DFT results

AlBN2, isolated sheet / PBEsol (remark: doubtful: it includes the strain energy of another functional's geometry) / mixing enthalpy ΔH_mix with respect to BN and AlN in the same 2D structure 284.8 meV/atom
Al3BN4, sheet / MACE-MPA-0 (machine-learned potential) (remark: doubtful: the cell and its end members may not have kept one structure) / mixing enthalpy ΔH_mix with respect to BN and AlN in the same 2D structure 146.6 meV/atom